Simulation summary

According to r2SCAN, Be4In3Al5S16 (P-4) has a formation energy of -1.11 eV/atom.

According to r2SCAN, CrF3 (#167) has a density of 3.87 g/cm³, an energy above competing phases of -206 meV/atom and a cohesive energy of 4.64 eV/atom. Experiment gives it a density of 3.78 g/cm³ and a cohesive energy of 4.35 eV per atom (heats of formation).

According to r2SCAN, LaAgSn (#216) has a shear modulus of 30 GPa and a Young's modulus of 78 GPa.

At the HSE06 level, TlBrF2 (#12) shows a calculated band gap of 2.40 eV.